compound  symmetry  system  lab value  theory  remark  result
Ni2RhFe  I4/mmm  Ni_Fe^0 defect, 36-atom cell, μi = μi(pure element)  -  r2SCAN meta-GGA  -  formation energy 0.61 eV
GaRhZr4  I422  (100) face, t_film = 6.6 Å  -  DFT-LDA  -  density of states within about 0.2 eV of the Fermi level 0.996 states/eV per atom
Mg2Ge  P4/nmm  Al_Mg defect (12-fold site), substituted fraction x = 1/16  -  DFT (PBEsol)  -  substitution energy 0.21 eV
Pb2SrTe2Se  Immm  -  -  PET-MAD-S 1.6 (machine-learned potential)  -  transverse speed of sound in a polycrystal 1.794 km/s; elastic Debye temperature 183.9 K
Mo3WS2Te6  Cm  Vac_Te^0 defect (site 5 of 6), calculated in a cell of 24 atoms  -  rev-vdW-DF2  doubtful  net spin moment of the cell 0.198 μB; largest spin moment on one atom 0.070 μB
Ti2Ge  P4/nmm  -  -  DFT-LDA  -  density of states within about 0.4 eV of the Fermi level 0.915 states/eV per atom
Cu2SrBa3Si4O14  Cm  -  -  MACE-MPA-0 (machine-learned potential)  -  formation energy -2.71 eV per atom
ordered CrSn1.5Si0.5  C2  -  -  r2SCAN meta-GGA  not the ground state; doubtful: it relaxed to a cell whose proportions differ from the given one's by over 8%  volume 20.9 Å³ per atom
InAgAuY  Imm2  -  -  SevenNet-l3i5 (machine-learned potential)  -  shear modulus (Hill average) 14.47 GPa; Young's modulus (Hill average) 41.15 GPa; Poisson's ratio (Hill average) 0.422; longitudinal speed of sound in a polycrystal 3.298 km/s; transverse speed of sound in a polycrystal 1.210 km/s; elastic Debye temperature 147.4 K
IrNb2HfO8  Cmmm  -  -  r2SCAN meta-GGA  -  density of states within about 0.4 eV of the Fermi level 0.135 states/eV per atom
AlAg  P4/mmm  -  -  HISS  -  density of states within about 0.2 eV of the Fermi level 0.294 states/eV per atom
Ca2SbAt  R-3m  Vac_At^0 defect, calculated in a cell of 28 atoms  -  mBEEF  -  calculated widest gap near the Fermi level 0.610 eV; calculated gap between filled and empty levels 0.478 eV
Cd3BeSeTe3  Cm  -  -  HISS  -  calculated band gap 2.00 eV
AgNiO2  C2/m  (100) surface, 10.4 Å film  -  r2SCAN meta-GGA  doubtful: the cells may be in different spin or electronic states, so their differences needn't come from the stated change  surface energy -0.04 J/m²
Mo4W5Ta  P4/mmm  (110) face, t_film = 4.5 Å  -  HSE06 hybrid DFT  -  calculated band gap 0.00 eV
Mo2WNb3  Imma  -  -  DFT (PBEsol)  -  elastic Debye temperature 370.7 K
Bi2Se3  P2_1/m  (100) face, t_film = 7.2 Å  bulk Bi2Se3 (tetradymite, R-3m): band gap = 0.27 eV (298 K)  r2SCAN meta-GGA  -  calculated smallest direct gap 1.503 eV
SnCu2Sc2  Cmmm  (110) face, t_film = 11.8 Å  -  r2SCAN+SOC  -  density of states within about 0.2 eV of the Fermi level 0.707 states/eV per atom
NiPdGe  P4/nmm  Ge_Ni^0 defect, calculated in a cell of 24 atoms  -  r2SCAN meta-GGA  doubtful: the result may have an error that comes from the set-up or the analysis  mean outward shift of the defect site's first shell of neighbours 0.044 Å
Ba2Mg4SbAsBi2  Cm  -  -  r2SCAN meta-GGA  -  hole mass (harmonic mean over directions) 0.222 m_e; energy of mixing from BaMg2SbBi and BaMg2AsBi in the P3m1 structure 3.432 meV/atom
In8N5P3  Pm  Vac_In^0 defect (site 2 of 8), calculated in a cell of 32 atoms  -  WC  doubtful: a label or description may not fit the structure that was computed  density of states within about 0.4 eV of the Fermi level 0.154 states/eV per atom
AuNaC2  P4/mmm  (110) face, t_film = 7.9 Å  -  r2SCAN+D3(BJ)  -  electron affinity 3.87 eV
Al9Ag2Ti  P4/mmm  Vac_Ag^0 defect, 48-atom cell, μi = μi(pure element)  -  r2SCAN meta-GGA  -  formation energy 0.11 eV
FePtO2  -  (11-20)-oriented film, thickness t ≈ 8 Å (ordered-cell indices)  -  HSE06 hybrid DFT  doubtful  work function 4.21 eV
Fe3Si  P6_3/mmc  (0001) face, t_film = 6.1 Å  -  HSE06 hybrid DFT  -  density of states within about 0.2 eV of the Fermi level 0.291 states/eV per atom; spin polarisation near the Fermi level -8.77 %; largest spin moment on one atom 2.952 μB
Ag8Sc  I4/mmm  (110) face, t_film = 6.1 Å  -  r2SCAN+SOC  -  density of states within about 0.2 eV of the Fermi level 0.427 states/eV per atom
SnAu3P7  P2_1/m  -  -  PBEsol0  doubtful  calculated widest gap near the Fermi level 1.054 eV; calculated gap between filled and empty levels 1.054 eV
L12 Co3Cr  -  -  -  MACE-MPA-0 (machine-learned potential)  -  bulk modulus 198 GPa
Ba3FeN3  P63/m  C substituting for N, 1 in 12  -  DFT-LDA  doubtful: it includes the strain energy of another functional's geometry  substitution energy 3.03 eV
In4Rh  P4/mmm  -  -  WC  -  density of states within about 0.2 eV of the Fermi level 0.533 states/eV per atom
Ti5Te8  C2/m  neutral Ti vacancy (7-fold site), 26-atom cell  -  r2SCAN+SOC  -  density of states within about 0.4 eV of the Fermi level 0.625 states/eV per atom
Cd5STe4  Cm  Li substituting for Cd (site 1 of 5), 1 in 15  -  r2SCAN meta-GGA  doubtful  substitution energy -0.13 eV